Calculations on MgZn5S6 (space group Cm) (+3% uniaxial strain along [001], other dimensions held) with HSE06@PBE yield a computed band gap of 3.1 eV.